La3BN4 (Pna2_1) by DFT (r2SCAN) -> net spin moment 0.00 Bohr magnetons per atom
L12 Mn3Ge (Pm-3m) by r2SCAN, by a search for non-collinear orders -> net moment μ_net with unconstrained spin directions 3.68 μB per formula unit